hexagonal MoVS4 (P-6m2), (0001) in-plane biaxial strain of -2.4%
functional: PBE+D3(BJ)
computed band gap: 0.00 eV

orthorhombic MoCo2B4 (Immm), (010) in-plane biaxial strain of -1.5%
functional: r2SCAN
computed band gap: 0.00 eV

tetragonal indium vanadate (InVO4) (I41/a), at the lattice parameters of YVO4
functional: r2SCAN
computed band gap: 1.97 eV

In2P3 (C2/m), on the lattice of Au2P3
functional: PBE
computed band gap: 0.00 eV

tetragonal ordered EuS0.5Te0.5 (P4/mmm)
functional: PBEsol
computed band gap: 0.00 eV

beta-LaSc3B4O12 (R32)
functional: HSE06
computed band gap: 6.38 eV

monoclinic ordered YGa0.5In0.5N2 (Cm)
functional: HSE06
computed band gap: 1.75 eV

cubic CsKAgBiBr6 (F-43m), +2.25% biaxial strain in (110), no Poisson relaxation
functional: HSE06@PBE
computed band gap: 2.09 eV

monoclinic Ga2AlBN4 (Cm), pressurized to 6 GPa
functional: r2SCAN
computed band gap: 2.17 eV

Hf5SnN6 (C2/m), -2.4% biaxial strain in the (010) plane
functional: vdW-DF-cx
computed band gap: 0.00 eV

tin monosulfide (SnS), two-dimensional crystal
functional: HSE06@PBE
computed band gap: 1.72 eV

monoclinic BaLaBiCl8 (C2)
functional: PBEsol
computed band gap: 3.13 eV

orthorhombic Sc2GaYN4 (Imm2)
functional: r2SCAN
computed band gap: 0.77 eV

monoclinic ordered Sn0.5Ge0.25Si0.25O2 (C2/m)
functional: GW (G₀W₀@PBE)
computed band gap: 3.64 eV

tetragonal MnGaGe (P4/nmm), (100) in-plane biaxial strain of +1%
functional: PBE
computed band gap: 0.00 eV

rhombohedral sodium lanthanum sulfide (NaLaS2) (R-3m)
functional: HSE06
computed band gap: 3.43 eV

Sn3Ge4C (P3m1), -2.25% biaxial strain in the (10-10) plane, other dimensions held
functional: LDA
computed band gap: 0.00 eV

orthorhombic Al3PAs2 (C2221)
functional: HSE06
computed band gap: 2.17 eV

tetragonal ordered Ba0.5Sr0.5F2 (P4/mmm)
functional: HSE06@PBE
computed band gap: 8.51 eV

orthorhombic KAgAlF5 (Pmmm)
functional: r2SCANh
computed band gap: 4.79 eV

orthorhombic BeGeCTe (I212121), at the lattice parameters of BeSnCTe
functional: PBEsol
computed band gap: 0.00 eV

orthorhombic diruthenium phosphide (Ru2P) (Pnma), (001) in-plane biaxial strain of +0.5%
functional: PBEsol
computed band gap: 0.00 eV

tetragonal zirconium germanate (ZrGeO4) (P-4m2)
functional: PBE
computed band gap: 0.96 eV

monoclinic ordered Ga0.25Al0.75P (Cm), at the lattice parameters of GaAl3As4
functional: LDA
computed band gap: 1.55 eV